Crystal	Space group	System	Method	Remark	Substitution energy [eV]
HfRhPtZn	I-4m2	Au substituting for Pt, 1 in 8	PET-OMat-S (machine-learned potential)	-	1.18
Ga3Al4BN8	Cm	Sn at the Ga position (Sn_{Ga}) (site 2 of 2), substitution level 1/12	r2SCAN+rVV10	doubtful: it includes the strain energy of another functional's geometry	3.79
Ba3HfTi2O9	P-3m1	vanadium at the Ti position, substitution level 1/4	r2SCAN+rVV10	doubtful: the cell's symmetry or starting geometry may have kept it from a lower structure	2.47
Ta4NbC4	I4/m	B at the C position (B_{C}), substitution level 1/16	r2SCAN	-	0.28
Pd7Cu4Ga	P-3m1	Rh at the Pd position (Rh_{Pd}) (next to 6 Cu and 8 Pd), substitution level 1/21	PBEsol	-	0.78
Cs4O5At	I4	F at the O position (F_{O}) (site 2 of 2), substitution level 1/15	HSE06	doubtful: it includes the strain energy of another functional's geometry	-3.85
TiV5Pd2	P-4m2	Ta at the Ti position (Ta_{Ti}), substitution level 1/4	PBEsol	-	0.51
paraguanajuatite (bismuth triselenide)	-	Na at the Bi position (Na_{Bi}), substitution level 1/14	r2SCAN+rVV10	-	0.17
LaTaN2O	Fmm2	S at the N position (S_{N}) (4-fold site), substitution level 1/12	SOGGA	doubtful: it includes the strain energy of another functional's geometry	0.95
Cr3Si-type Mo3Sn	-	Au at the Mo position (Au_{Mo}), substitution level 1/24	r2SCAN	-	1.86
A15 Nb3Si	Pm-3n	As at the Si position (As_{Si}), substitution level 1/8	r2SCAN+SOC	-	-0.13
Sr2H3B5O11	C2	F substituting for O (site 6 of 6), 1 in 22	SevenNet-0 (machine-learned potential)	-	1.01